Simulation summary

NbAmNaKO₅ (P4/nmm) by DFT-r2SCAN => density-of-states mass of conduction electrons 8.5 mₑ, 300 K effective density of conduction-band states NC 6.3e+20 per cm³, energy offset of the next same-spin conduction band 1.39 eV, mh* 18 mₑ, DOS effective mass m*_DOS (holes) 19 mₑ, effective density of states in the valence band at 300 K 2e+21 per cm³